Simulation summary

Calculations on Bi3InTe6 (space group P3m1, #156) with r2SCAN+rVV10 yield a net magnetization of 0.00 μB/atom.

With r2SCAN, we obtain for ZnGa2GeP4 (space group I-4, #82) a net magnetization of 0.00 μB/atom.